crystal, symmetry, functional, remark, energy relative to the composition-weighted average of Ag2GeS3 and Na2GeS3 in their Cmc21 forms [meV per atom]
NaAgGeS3, P21, PBEsol, doubtful: it includes the strain energy of another functional's geometry, 6.728